DFT results

| Crystal | Symmetry | System | Functional | Density of states within about 0.4 eV of the Fermi level [states/eV per atom] | Energy relative to the unstrained cell [meV/atom] | Uniaxial stress, positive in tension [GPa] |
|---|---|---|---|---|---|---|
| TaW3S7Te | P3m1 | +1.5% uniaxial strain along [11-20] | r2SCAN+D3(BJ) | 0.197 | 2.709 | 3.008 |